Computed values

With r2SCAN+rVV10, we obtain for a loss peak (mostly the Si-H stretch of SiH bonded to three Si) in the infrared difference spectrum (after less before, reacting groups only, field normal to the surface, 20 cm-1 line width) of the step O-H* + HfCl4 → O-HfCl3* + HCl on Si(100)-(2×1) surface made up of H–Si–Si–OH dimers with all OH groups on one side of the row (1.2 nm² cell) (remark: not checked against measurements; this method's intensities are noisy on Si and Ge, and weak ones by twofold or more; the product may have lower forms) a per-cell reduction in infrared intensity IIR, from peak height as a single-line equivalent of 20 km/mol.
Calculations on the reaction O-[C4H12NSi]* + MoCl5 → O-MoCl4* + [C4H12NSi]Cl at a full inhibitor layer of bis(dimethylamino)dimethylsilane (bound by SiMe2(NMe2)2 + H* → SiC4H12N* + C2H7N; 2.1 per nm²), less one molecule per cell, on amorphous SiO2 with 4.1 OH per nm² (1.45 nm² cell, gas at 10 Pa) with transition-state theory on HSE06-D3(BJ)//r2SCAN+rVV10 (remark: not checked against measurements; one patch of a glass that a learned potential made; the reference layer relaxed to a lower form; the slab has a lower form; with estimated vibrations) yield a common logarithm of the forward reaction rate coefficient (per second, from the adsorbed state) at 400 °C of -5.3.